DFT results

Compound  System  Theory  Remark  Relative enthalpy ΔH at 298 K (isolated reactants taken as zero) [kJ/mol]
the reactant complex of the gas-phase protolysis Ti(CH3)Cl3 + HCOOH → Ti(HCOO)Cl3 + CH4  singlet  PBE0-D3(BJ)//ωB97X-D3(BJ)  not checked against measurements  -40.7
reactant complex of the gas-phase protolysis Ir(acac)(cod) + CH3CH(CH3)OH → Ir(CH3CH(CH3)O)(cod) + Hacac  singlet; Hacac: acetylacetone (enol), acac: acetylacetonate, cod: 1,5-cyclooctadiene  PW6B95-D3(BJ)//ωB97X-D3(BJ)  not checked against measurements  -32.0
precursor complex in the gas-phase ligand metathesis of WO(CH$_{3}$)$_{2}$F$_{2}$ with Al(CH$_{3}$)$_{3}$ giving WO(CH$_{3}$)$_{3}$F and Al(CH$_{3}$)$_{2}$F  singlet  PBE0-D3(BJ)//ωB97X-D3(BJ)  not checked against measurements  -55.2
intermediate of the gas-phase reaction Ru(C2H5)Cp(CO)2 + Si(OH)(CH3)(OSiH3)2 → Ru(OSi(CH3)(OSiH3)2)Cp(CO)2 + C2H6  singlet, in which the incoming O or N is bound to a CO's carbon, off the path; second reactant: a molecular model of a silanol beside a methyl; surface modeled: a low-k organosilicate  r2SCAN-D4//ωB97X-D3(BJ)  not checked against measurements  52.9
reactant complex of the gas-phase abstraction Mo((CH3)3CN)2(N(CH3)2)2 + H → Mo((CH3)3CN)2(CH3NCH2)(N(CH3)2) + H2  doublet  PW6B95-D3(BJ)//ωB97X-D3(BJ)  not checked against measurements  -2.3
pre-reaction adduct of Sc(N(CH$_{3}$)$_{2}$)3 and N$_{2}$H$_{4}$ on the gas-phase protolysis path yielding Sc(N(CH$_{3}$)$_{2}$)2(NH$_{2}$NH) + HN(CH$_{3}$)$_{2}$  singlet  PBE0-D3(BJ)//ωB97X-D3(BJ)  not checked against measurements  -112.5
the reactant complex of the gas-phase ligand exchange PtHF5 + BH3 → PtH2F4 + BH2F  triplet  r2SCAN-D4//ωB97X-D3(BJ)  not checked against measurements; a species has a lower, rearranged form; strong spin-orbit coupling is left out  -274.1
intermediate species formed as PtF$_{6}$ and HBr undergo gas-phase protonolysis to PtBrF$_{5}$ and HF  triplet, whose only reacting bonds are the old Pt-F and the new H-F  PBE0-D3(BJ)//ωB97X-D3(BJ)  not checked against measurements; strong spin-orbit coupling is left out  -108.6